{"formula": "α-cristobalite SiO2(101) with 4.9 single silanols per nm²", "case": "etch step (*CH2)SiF2(CH3) + HCl(g) → *CH3 + SiClF2(CH3)(g) (HCl breaking the last Si-C back bond), 1.63 nm² cell", "xc": "HSE06-D3(BJ)//r2SCAN+rVV10", "calculated pre-reaction bandgap of the thin slab with surface states [eV]": 7.41, "HOMO level of the slab before the etch step (E_vac = 0) [eV]": -8.80, "E_LUMO (slab, before reaction, vs. vacuum) [eV]": -1.39, "calculated electronic gap of the thin slab model at the TS geometry, counting surface states [eV]": 6.66, "calculated gap between the highest occupied and lowest unoccupied levels of the thin slab, surface states included, after the step and loss of any gaseous product [eV]": 7.57, "highest occupied orbital energy ε_HOMO of the slab relative to E_vac (post-step, any volatile product removed) [eV]": -8.83}
{"formula": "Si(100)(2×1) with two H atoms per dimer (one on each Si)", "case": "etch step (*Si)2(*SiH)SiBr + HF(g) → (*Si)2SiBrF + *SiH2 (HF breaking the Si-Si dimer bond), lateral cell size: 1.18 nm²", "xc": "HSE06-D3(BJ)//r2SCAN+rVV10", "remark": "its k-points omit Γ, so the gap may be too wide", "calculated pre-reaction bandgap of the thin slab with surface states [eV]": 2.10, "HOMO level of the slab before the etch step (E_vac = 0) [eV]": -5.72, "E_LUMO (slab, before reaction, vs. vacuum) [eV]": -3.61, "calculated electronic gap of the thin slab model at the TS geometry, counting surface states [eV]": 2.14, "calculated band gap of the thin slab with adsorbed products, including surface states [eV]": 2.15}
{"formula": "bare β-Si3N4(10-10)", "case": "etch step Cl2(g) → Cl (on 1 N) + Cl (on 1 Si), with the surface's N-Si parted (Cl2 breaking its Cl-Cl bond), 1.32 nm² cell", "xc": "HSE06-D3(BJ)//r2SCAN+rVV10", "calculated pre-reaction bandgap of the thin slab with surface states [eV]": 2.73, "HOMO level of the slab before the etch step (E_vac = 0) [eV]": -5.69, "E_LUMO (slab, before reaction, vs. vacuum) [eV]": -2.96, "calculated band gap of the thin slab with adsorbed products, including surface states [eV]": 2.92}
{"formula": "Ge(111), with one H on each top Ge atom", "case": "etch step (*Ge)GeH3 + H(g) → *Ge• + GeH4(g) (H• breaking the last Ge-Ge back bond; once the site has reacted with 2 H2), 1.25 nm² cell", "xc": "r2SCAN+rVV10", "remark": "its k-points omit Γ, so the gap may be too wide", "calculated pre-reaction bandgap of the thin slab with surface states [eV]": 1.54}
{"formula": "clean Si(001)-2×1, calculated in a cell of four dimers", "case": "neutral Ge atom on Si's site, 1.18 nm² cell", "xc": "HSE06-D3(BJ)//r2SCAN+rVV10", "remark": "its k-points omit Γ, so the gap may be too wide", "calculated gap of the thin slab with its surface states (with Ge in the sixth atomic layer) [eV]": 0.80, "highest occupied level of the slab (with Ge in the sixth atomic layer, relative to vacuum) [eV]": -5.48, "lowest unoccupied level of the slab (with Ge in the sixth atomic layer, relative to vacuum) [eV]": -4.68, "calculated gap of the thin slab with its surface states (with Ge in the ninth atomic layer) [eV]": 0.80, "highest occupied level of the slab (with Ge in the ninth atomic layer, relative to vacuum) [eV]": -5.48, "lowest unoccupied level of the slab (with Ge in the ninth atomic layer, relative to vacuum) [eV]": -4.68}